Compound, Symmetry, System, Theory, Remark, Computed band gap [eV], experiment
Ba2SnTiO6, Amm2, "+1.5% uniaxial strain along [001], other dimensions held", HSE06+D3(BJ), -, 3.81, -
TiZr₂TaSe₈, #12, "biaxial ε∥ = -1.5%, (100) plane", GFN1-xTB (tight binding), doubtful: it relaxed to a cell whose proportions differ from the given one's by over 8%, 0.00, -
Ti₇CN₆, #166, +2.4% strain applied along the [0001] axis, r2SCAN meta-GGA, -, 0.00, -
Pb₃Ti₂SnO₉, #8, -, revPBE, -, 2.37, -
B₇N₄P₃, #160, "biaxial ε∥ = -1.5%, (0001) plane", r2SCAN meta-GGA, -, 0.00, -
WMoS₂Te₂, #156, "+1.5% biaxial strain in (0001), no Poisson relaxation", PBE+D3(BJ), doubtful: the gap is so narrow that the bands may be crossed or inverted, 0.12, -
HfSiN2O, Cm, on the lattice of GeSiN2O, DFT (PBE), -, 3.24, -
LiFePO₄, #62, -, HSE06 hybrid DFT, not the ground state, 4.15, -
Zn4S3Se, P3m1, +1% biaxial strain in the (11-20) plane, HSE06@PBE, -, 2.59, -
Al₂Ga₂PAs₃, #160, -, DFT-LDA, -, 1.15, -
Ta₂O₅, #139, at 10 GPa, DFT (PBE), -, 1.90, Ta2O5 (phase not stated) at ambient pressure: band gap 3.85 eV (crystalline)
Al₄SbAs₃, #215, -, WC, -, 0.66, -
GeSi₃C₃Sn, #5, "biaxial ε∥ = +4.5%, (001) plane", DFT (PBEsol), -, 0.27, -
WO₃, #221, -4.5% strain applied along the [001] axis, vdW-DF-cx, -, 0.35, unstrained WO3 (P21/c): band gap 2.8 eV (approximate)
HfZrN2O, Cm, "+4.5% biaxial strain in the (010) plane, other dimensions held", HSE06@PBE, -, 3.06, -
CuAl₃, #194, lattice fixed to that of IrAl₃, DFT (PBEsol), -, 0.00, -